Conduction-band electrons in Ag3In(PO4)2 [C2/m, monoclinic] was studied in HSE06+SOC, where its thermopower at 900 K for a doping level of 1e+18 cm⁻³ equals -531 μV K⁻¹, its thermopower at 900 K for a doping level of 1e+19 cm⁻³ equals -334 μV K⁻¹ and its thermopower at 900 K for a doping level of 1e+20 cm⁻³ equals -153 μV K⁻¹.
Conduction-band electrons in α-SmB3O6 was studied in HSE06, where its thermopower at 900 K for a doping level of 1e+18 cm⁻³ equals -797 μV K⁻¹, its thermopower at 900 K for a doping level of 1e+19 cm⁻³ equals -599 μV K⁻¹, its thermopower at 900 K for a doping level of 1e+20 cm⁻³ equals -400 μV K⁻¹ and its thermopower at 900 K for a doping level of 1e+21 cm⁻³ equals -201 μV K⁻¹.
Within r2SCAN+SOC, mobile holes (h⁺) in RbCuO [I4/mmm, tetragonal] (remark: The undoped crystal's own electrons and holes change the coefficient by 10 μV/K or more up to 10¹⁸ per cm³ at 900 K, and the second set's often at heavier doping and lower temperature too. Those values hang on the gap, and on giving electrons and holes the same relaxation time. r2SCAN usually makes a gap too narrow; The holes are so heavy that they may hop rather than move in bands, which the calculation assumes) is found to have a thermopower at 900 K for a doping level of 1e+18 cm⁻³ of 716 μV K⁻¹, a thermopower at 900 K for a doping level of 1e+19 cm⁻³ of 574 μV K⁻¹, a thermopower at 900 K for a doping level of 1e+20 cm⁻³ of 376 μV K⁻¹ and a thermopower at 900 K for a doping level of 1e+21 cm⁻³ of 170 μV K⁻¹.
Mobile holes (h⁺) in CaNbVO6 [P-31c, trigonal] was studied in r2SCAN+SOC, where its thermopower at 900 K for a doping level of 1e+18 cm⁻³ equals 856 μV K⁻¹, its thermopower at 900 K for a doping level of 1e+19 cm⁻³ equals 658 μV K⁻¹, its thermopower at 900 K for a doping level of 1e+20 cm⁻³ equals 460 μV K⁻¹ and its thermopower at 900 K for a doping level of 1e+21 cm⁻³ equals 263 μV K⁻¹.
Mobile holes (h⁺) in beta-Ba2TiO4 was studied in r2SCAN+SOC, where its thermopower at 900 K for a doping level of 1e+18 cm⁻³ equals 778 μV K⁻¹, its thermopower at 900 K for a doping level of 1e+19 cm⁻³ equals 580 μV K⁻¹, its thermopower at 900 K for a doping level of 1e+20 cm⁻³ equals 382 μV K⁻¹ and its thermopower at 900 K for a doping level of 1e+21 cm⁻³ equals 188 μV K⁻¹.
Conduction-band electrons in Ba3SrTi4O12 [I4mm, tetragonal] was studied in r2SCAN+SOC, where its thermopower at 900 K for a doping level of 1e+18 cm⁻³ equals -676 μV K⁻¹, its thermopower at 900 K for a doping level of 1e+19 cm⁻³ equals -478 μV K⁻¹, its thermopower at 900 K for a doping level of 1e+20 cm⁻³ equals -282 μV K⁻¹ and its thermopower at 900 K for a doping level of 1e+21 cm⁻³ equals -111 μV K⁻¹.
Within r2SCAN+SOC, conduction-band electrons in Hg(NO3)I [Pnma, orthorhombic] is found to have a thermopower at 900 K for a doping level of 1e+18 cm⁻³ of -710 μV K⁻¹, a thermopower at 900 K for a doping level of 1e+19 cm⁻³ of -512 μV K⁻¹, a thermopower at 900 K for a doping level of 1e+20 cm⁻³ of -314 μV K⁻¹ and a thermopower at 900 K for a doping level of 1e+21 cm⁻³ of -124 μV K⁻¹.
Within HSE06+SOC, mobile holes (h⁺) in AuAsSe [Pca21, orthorhombic] is found to have a thermopower at 900 K for a doping level of 1e+18 cm⁻³ of 117 μV K⁻¹, a thermopower at 900 K for a doping level of 1e+19 cm⁻³ of 449 μV K⁻¹, a thermopower at 900 K for a doping level of 1e+20 cm⁻³ of 284 μV K⁻¹ and a thermopower at 900 K for a doping level of 1e+21 cm⁻³ of 103 μV K⁻¹.
Conduction-band electrons in HfTiS4 [C2/m, monoclinic] was studied in HSE06+SOC, where its thermopower at 900 K for a doping level of 1e+18 cm⁻³ equals -595 μV K⁻¹, its thermopower at 900 K for a doping level of 1e+19 cm⁻³ equals -553 μV K⁻¹, its thermopower at 900 K for a doping level of 1e+20 cm⁻³ equals -358 μV K⁻¹ and its thermopower at 900 K for a doping level of 1e+21 cm⁻³ equals -176 μV K⁻¹.
Conduction-band electrons in Ga2MoO6 [P42/mnm, tetragonal] was studied in r2SCAN+SOC (remark: The undoped crystal's own electrons and holes change the coefficient by 10 μV/K or more up to 10¹⁸ per cm³ at 900 K, and the second set's often at heavier doping and lower temperature too. Those values hang on the gap, and on giving electrons and holes the same relaxation time. r2SCAN usually makes a gap too narrow. HSE06 gives these bands a gap of 2.00 eV), where its thermopower at 900 K for a doping level of 1e+18 cm⁻³ equals -568 μV K⁻¹, its thermopower at 900 K for a doping level of 1e+19 cm⁻³ equals -427 μV K⁻¹, its thermopower at 900 K for a doping level of 1e+20 cm⁻³ equals -237 μV K⁻¹ and its thermopower at 900 K for a doping level of 1e+21 cm⁻³ equals -91 μV K⁻¹.
Within r2SCAN+SOC, mobile holes (h⁺) in thortveitite-type In2Si2O7 (remark: The holes are so heavy that they may hop rather than move in bands, which the calculation assumes) is found to have a thermopower at 900 K for a doping level of 1e+18 cm⁻³ of 898 μV K⁻¹, a thermopower at 900 K for a doping level of 1e+19 cm⁻³ of 700 μV K⁻¹, a thermopower at 900 K for a doping level of 1e+20 cm⁻³ of 501 μV K⁻¹ and a thermopower at 900 K for a doping level of 1e+21 cm⁻³ of 302 μV K⁻¹.
Conduction-band electrons in BaY2Si3O10 [P21/m, monoclinic] was studied in HSE06+SOC, where its thermopower at 900 K for a doping level of 1e+18 cm⁻³ equals -538 μV K⁻¹, its thermopower at 900 K for a doping level of 1e+19 cm⁻³ equals -341 μV K⁻¹ and its thermopower at 900 K for a doping level of 1e+20 cm⁻³ equals -158 μV K⁻¹.